Computed values

Within DD-PBE0 on HSE06 geometries, the Cu_Zn-N_O complex in wurtzite OZn (q = +3, S = 1/2, approximate Cs symmetry) (remark: may be spin-contaminated) is found to have a sum of Cu atomic spin populations of -0.45 electrons, a sum of N atomic spin populations of 1.04 electrons, a sum of O atomic spin populations of 0.37 electrons and a sum of Zn atomic spin populations of 0.04 electrons.
Within harmonic transition-state theory on optB88-vdW//rev-vdW-DF2, the decomposition of adsorbed CO2 to adsorbed CO and adsorbed O on silicon-terminated tetragonal MoSi2(112) with 7.3 preadsorbed oxygen atoms per square nanometer (1.24 nm² surface supercell) (remark: the same calculation in rev-vdW-DF2 missed its lab check on clean surfaces' barriers; the layer has a lower arrangement that the search missed; the surface itself rearranges; counts from the reactant's rearranged layer; the top may be too high, as its layer is in a higher form than the reactant's; may include a further rebuilding of the surface; any barrier to entering the layer is left out; only an estimate, as no saddle converged) is found to have a common logarithm of the reaction probability per surface collision from the gas phase at 300 °C, layer blocking not included of -3.8.
the splitting of surface-bound CH3CH(CH3)OH into surface-bound CH3CH(CH3)O and one H adatom on Mo(110) with C6H5C2H5 preadsorbed at an areal density of 1.7 nm⁻² (1.75 nm² cell, PhEt: ethylbenzene) was studied in r2SCAN+rVV10//rev-vdW-DF2 (remark: the same calculation in rev-vdW-DF2 missed its lab check on clean surfaces' barriers; the search may have missed a lower arrangement of the layer; the clean surface's cell may differ in width), where its ΔEa,app (covered − clean), with gas-phase reference states equals 0.23 eV.
O-substituted 4H-SiC (P63mc, 2.78% of Si atoms replaced, dopant density 1.3×10²¹ cm⁻³) (periodic array of neutral dopants, hexagonal site beside 4 C, at the undoped r2SCAN lattice, site symmetry m, no SOC) was studied in HSE06 on r2SCAN geometries (remark: not checked against measurements; another form is close in energy, and other methods may prefer it), where its total magnetization per dopant atom equals 2 μB, its local magnetization on O equals 0.13 μB and its local magnetic moment on the neighbors of O equals 0.79 μB.
Within r2SCAN+rVV10, the removal of one surface atom as Si(g) on Si(100)-p(2×2) + 13.5 N/nm², adsorbed on the bare buckled-dimer surface (surface unit cell of 1.18 nm²) (remark: not checked against measurements; a rebuilt layer, which a real surface needn't reach; an upper bound) is found to have an E_removal (easiest site found, any ligands from the surface) of 5.38 eV.
Within r2SCAN-D4 on a saddle from the learned potential OrbMol-v2, the gas-phase abstraction Pt(MeCp)(CH3)3 + Br → Pt(MeCp)(CH2)(CH3)2 + HBr (remark: not checked against measurements; DFT didn't confirm this saddle) is found to have a TS electronic energy relative to isolated reactants (doublet surface) of -27.5 kJ/mol.
Within RPBE//r2SCAN+rVV10, the reaction O-SiH2(NEt2)* + NH3 → O-SiH(NH2)(NEt2)* + H2 (co-reactant's ligand exchange; following O-H* + SiH2(NEt2)2 → O-SiH2(NEt2)* + HNEt2; the grafted Si is bonded to one O of the surface) on α-cristobalite SiO2(101) with 4.9 single silanols per nm² (1.63 nm² cell) (remark: r2SCAN+rVV10 missed its lab check on barriers; a higher saddle may lie on the way) is found to have an activation energy Ea measured from the adsorbed state of 1.53 eV, an energy of the activated complex with the isolated reactants taken as zero of 1.18 eV and a reverse activation barrier Ea,r with respect to the adsorbed products of 1.64 eV.
Within HISS, N substituting for O near the a-Al2O3/a-In3GaZn2O8 interface (0.2 Å into the amorphous Al2O3 from interface 1, at a site bonded to 3 Al, Fermi level at the VBM of amorphous In3GaZn2O8, against N2 molecules and O2 molecules) (remark: one site in one model; not checked against measurements) is found to have a defect formation energy in charge state +1 of 3.56 eV, a defect formation energy in charge state 0 of 5.49 eV and a defect formation energy in charge state -1 of 7.58 eV.
Within r2SCAN+rVV10, wurtzite Zn0.67Mg0.33O with Ca on 4.17% of the cation sites (stress-free, one quasi-random Zn30Mg16Ca2O48 cell, lowest unconstrained path found for polarization reversal in 48 formula units) (remark: not checked against measurements; its saddle is one of uniform reversal) is found to have a ferroelectric switching barrier of 45.0 meV per formula unit.
The Cl_O-N_O complex in monoclinic O2Zr (P21/c, #14) (charge +1, spin 1/2, on the O site with 3 Zr at a mean 2.09 Å and the O site with 3 Zr at a mean 2.09 Å, about C1 symmetry, nucleus: N with 3 Zr at 2.16 to 2.23 Å, part of the defect and with the most spin) was studied in r2SCAN on HSE06 geometries (remark: this charge is never the stable one; in a test radical the isotropic part was over 25% off the all-electron value), where its ¹⁴N isotropic hyperfine coupling constant equals 42.1 MHz and its ¹⁴N anisotropic hyperfine constant b (A∥ = a + 2b) equals 36.5 MHz.
Within DFT-PBEsol, interstitial carbon at the prism-plane ⟨a⟩-type edge dislocation in Zr (P63/mmc, #194) (b = 1/3⟨11-20⟩, line direction [0001], slip plane (1-100), one defect per 10.2 Å of dislocation line) (remark: the same calculation in r2SCAN missed its lab check in other metals) is found to have an Eb to the dislocation, positive if attractive of 0.16 eV.
2H-WSe2:Ru (P63/mmc, [Ru] = 6.7×10²⁰ cm⁻³, 4.17% of W sites) (bulk layered crystal, periodic array of neutral dopants, at the undoped r2SCAN+rVV10 lattice, a competing form, site symmetry -6m2) was studied in r2SCAN+rVV10 (remark: not checked against measurements), where its total-energy difference relative to the preferred form with mm2 site symmetry equals 0.26 eV, its mean Ru nearest-neighbour bond length equals 2.497 angstrom, its Ru off-center displacement equals 0.00 angstrom and its total magnetization per dopant atom equals 1.99 μB.
Within DFT-r2SCAN, the Ge_Ga-Mg_Ga complex in β-Ga2O3 (C2/m, #12) (q = 0, 4-fold and 6-fold coordinated Ga sites, host Ga–O bond lengths 1.84–1.87 Å and 1.94–2.07 Å, respectively) (remark: such values missed their lab check) is found to have an initial-state O 1s ΔBE referenced to the defect-free host (1 atom, distance to defect center 3.0 Å, algebraic maximum over 3 nonequivalent sites at that distance) of 0.76 eV, an O 1s XPS binding energy shift from the pristine host (initial-state approximation, one atom 3.1 Å away from the defect center) of 0.51 eV and an O 1s XPS binding energy shift from the pristine host (initial-state approximation, one atom 3.7 Å away from the defect center) of -0.51 eV.
Within PBE0-D3(BJ)/SMD//B3LYP-D4, H3O⁺-promoted acid hydrolysis of the Si-Br bond of the halogen-etched Si model cluster Si(SiH3)3-Br in water (with 3 extra explicit water molecules and 1 M etchant, via an associative route) (remark: this method missed its lab check; rough, as its top isn't a saddle; probably too high, as the hydronium must stay beside the bond) is found to have a lg(k/s⁻¹) per bond from Eyring theory at 25 °C and c(etchant) = 1 mol/L of -2.5.
Co (P63/mmc, #194) ((11-20)[0001] shear loading, all other σij = 0) was studied in RPBE (remark: the same calculation in PBEsol missed its lab check; in PBEsol an instability sets in before the peak), where its theoretical shear strength at the first true-stress peak equals 8.98 GPa.
Within HSE06 ΔSCF on r2SCAN geometries, an O atom (neighbours Ga at 2.10 Å (which has 5 O), In at 2.13 Å (6 O), In at 2.15 Å (6 O), In at 2.22 Å (6 O)) in a-InGaO (In:Ga = 2:1) (defect-free quenched configuration #5) (remark: not checked against measurements; a learned potential made the glass) is found to have an O 1s BE shift vs. mean O BE of the defect-free film of -0.28 eV.